First-principles data

crystal; symmetry; system; method; calculated smallest direct gap [eV]
Zn2BeS3; P3m1, #156; +3% biaxial strain in (10-10), no Poisson relaxation; B3LYP; 4.058